First-principles data

r2SCAN+rVV10 predicts that the etch step *Zn + *SH + HF(g) → *Zn-F + H2S(g) (HF turning SH into H2S) on zinc-blende ZnS(110), with one H2S for each top Zn, a third of them split into SH and H (1.22 nm² cell) (remark: the reference surface relaxed to a lower form; the saddle covers only a later part of the step) has a transition-state Bader charge of the reacting S atom of -0.41 e, a transition-state Bader charge of the reacting F atom of -0.75 e and a transition-state Bader charge of the reacting H atom of 0.41 e.